DFT results

At the r2SCAN meta-GGA level, B$_2$O$_3$–Y$_2$O$_3$–SiO$_2$ glass (34.7 mol% B$_2$O$_3$, 26.6 mol% Y$_2$O$_3$, 38.7 mol% SiO$_2$) (remark: a learned potential made the glass) shows a static dielectric constant of 8.05.
According to r2SCAN meta-GGA, C$_{45}$B$_{26}$N$_{24}$Si$_5$ glass (ρ = 2.987 g/cm³) (remark: a learned potential made the glass) has a static dielectric constant of 9.51.
According to r2SCAN meta-GGA, Si$_{0.51}$Y$_{0.25}$Al$_{0.24}$O$_{0.77}$N$_{0.66}$ glass (remark: a learned potential made the glass) has a static dielectric constant of 11.1.
At the r2SCAN meta-GGA level, La$_2$O$_3$–HfO$_2$ glass (43.9 mol% La$_2$O$_3$, 56.1 mol% HfO$_2$) (remark: a learned potential made the glass) shows a static dielectric constant of 22.4.
According to r2SCAN meta-GGA, amorphous Ge41Se59 (remark: a learned potential made the glass) has a static dielectric constant of 13.6.
According to r2SCAN meta-GGA, B$_{42}$C$_{34}$N$_{24}$ glass (at.%, ρ = 2.970 g/cm³) (remark: a learned potential made the glass) has a static dielectric constant of 10.1.
According to r2SCAN meta-GGA, amorphous Si53Al19Mg18Ca10 oxynitride with 18% N (remark: a learned potential made the glass) has a static dielectric constant of 7.73.
According to r2SCAN meta-GGA, La$_2$O$_3$–TiO$_2$ glass (46 mol% La$_2$O$_3$, 54 mol% TiO$_2$) (remark: a learned potential made the glass) has a static dielectric constant of 22.2.